* Y6MoO12 (space group R-3), Ce on Mo's site: the study of a defect (r²SCAN, against HSE06's band edges) energy of formation of the defect with the Fermi energy at the gap centre, in the growth limit that favours it 1.55 eV, defect formation energy E_f (most stable site, EF at mid-gap, growth conditions favoring the defect) 1.55 eV
* YScO3 (space group No. 73), interstitial Cl atom (Cl_i): the study of a defect (r²SCAN, against HSE06's band edges, with one trapped carrier's self-interaction removed) energy of formation of the defect with the Fermi energy at the gap centre, in the growth limit that favours it 2.76 eV, interstitial formation energy at mid-gap (elemental reference) 1.56 eV
* In3GaO6 (space group No. 206), interstitial Li atom (Li_i): the study of a defect (r²SCAN, against HSE06's band edges) energy of formation of the defect with the Fermi energy at the gap centre, in the growth limit that favours it 0.02 eV, interstitial formation energy at mid-gap (elemental reference) -2.42 eV
* Mg2Ni3O8 (space group No. 12), Ru dopant on a Ni site (Ru_Ni): the study of a defect (r²SCAN, against HSE06's band edges) energy of formation of the defect with the Fermi energy at the gap centre, in the growth limit that favours it 0.32 eV
* Cu2Al2Se3S (space group No. 5), interstitial O atom (O_i): the study of a defect (r²SCAN, against HSE06's band edges) energy of formation of the defect with the Fermi energy at the gap centre, in the growth limit that favours it 1.93 eV, interstitial formation energy at mid-gap (elemental reference) -1.86 eV
* CaZnSi3O8 (space group No. 2), interstitial Li atom (Li_i): the study of a defect (r²SCAN, against HSE06's band edges, with one trapped carrier's self-interaction removed) energy of formation of the defect with the Fermi energy at the gap centre, in the growth limit that favours it 0.24 eV, interstitial formation energy at mid-gap (elemental reference) -1.81 eV
* beta-Si3N4, interstitial Ag atom (Ag_i): the study of a defect (r²SCAN, against HSE06's band edges) energy of formation of the defect with the Fermi energy at the gap centre, in the growth limit that favours it 3.15 eV, interstitial formation energy at mid-gap (elemental reference) 3.15 eV
* zeta-Nb2O5, interstitial Se atom (Se_i): the study of a defect (r²SCAN, against HSE06's band edges) energy of formation of the defect with the Fermi energy at the gap centre, in the growth limit that favours it 1.07 eV, interstitial formation energy at mid-gap (elemental reference) 1.07 eV